{"compound": "TiWRu3Co3", "space_group": "P-4m2", "method": "MACE-MPA-0 (machine-learned potential)", "volume [Å³ per atom]": 13.1}
{"compound": "Rh4AlHf5", "space_group": "No. 123", "method": "PET-OMat-S (machine-learned potential)", "volume [Å³ per atom]": 17.7}